crystal; symmetry; case; theory; remark; nearest-neighbor Ca-O distance (charge state -2) [Å]; displacement of Ca from the lattice site in charge state -2 [Å]
ordered Hf₀.₅Zr₀.₅O₂; P1̄; point defect Ca_Hf, atomically ordered alloy; DD-RSH-CAM; this charge state isn't settled; 2.20; 0.06